Ag2InScO4 [P-3m1] (+2% biaxial strain parallel to (0001), zero out-of-plane strain) was studied in PET-MAD-S 1.6 (machine-learned potential), where its energy relative to the unstrained cell equals 8.816 meV/atom and its mean in-plane stress, positive in tension equals 4.753 GPa.
Pb3Se2Te [C2/m] (+2% biaxial strain parallel to (001), zero out-of-plane strain) was studied in PET-OMat-S (machine-learned potential), where its energy relative to the unstrained cell equals 7.369 meV/atom and its mean in-plane stress, positive in tension equals 1.748 GPa.
Within SevenNet-0 (machine-learned potential), Mg4HfTiO8 [P2221] (+2.4% biaxial strain parallel to (001), zero out-of-plane strain) is found to have an energy relative to the unstrained cell of 12.28 meV/atom and a mean in-plane stress, positive in tension of 6.769 GPa.
Ag2Mg2CO [R3m] (+1.6% biaxial strain parallel to (0001), zero out-of-plane strain) was studied in SevenNet-l3i5 (machine-learned potential), where its energy relative to the unstrained cell equals 3.581 meV/atom and its mean in-plane stress, positive in tension equals 2.152 GPa.
SnSi5 [P21/m] ((001) biaxial strain, ε = -2%) was studied in LDA, where its energy relative to the unstrained cell equals 8.568 meV/atom and its mean in-plane stress, positive in tension equals -3.104 GPa.
silica [Fd-3m] ((110) biaxial strain, ε = +1%) was studied in PET-OMAD-S+D3(BJ) (machine-learned potential), where its energy relative to the unstrained cell equals 2.616 meV/atom and its mean in-plane stress, positive in tension equals 2.449 GPa.
BaZrPI [R3m] ((10-10) biaxial strain, ε = -0.8%) was studied in PBEsol, where its energy relative to the unstrained cell equals 0.789 meV/atom and its mean in-plane stress, positive in tension equals -0.563 GPa.
Within PET-MAD-S 1.6 (machine-learned potential), NbMo3N4 [C2/m] ((010) biaxial strain, ε = +0.5%) is found to have an energy relative to the unstrained cell of 0.899 meV/atom and a mean in-plane stress, positive in tension of 2.755 GPa.
indium vanadate [I41/a] (under uniaxial strain of -1.5% in the [110] direction) was studied in MACE-MPA-0 (machine-learned potential), where its energy relative to the unstrained cell equals 0.405 meV/atom and its uniaxial stress, positive in tension equals -0.776 GPa.
A free-standing 2D crystal of CuTe2Cl (biaxial strain ε∥ = +3.6%) was studied in PET-MAD-S 1.6+D3(BJ) (machine-learned potential), where its energy relative to the unstrained cell equals 10.12 meV/atom and its mean in-plane stress, positive in tension equals 0.830 N/m.
Within PBE, zinc-blende silicon carbide ((001) biaxial strain, ε = +2%) is found to have an energy relative to the unstrained cell of 10.07 meV/atom and a mean in-plane stress, positive in tension of 7.957 GPa.
Within PBEsol, Mg5Cd3S8 [P222] (under uniaxial strain of +1% in the [100] direction) is found to have an energy relative to the unstrained cell of 0.188 meV/atom and a uniaxial stress, positive in tension of 0.285 GPa.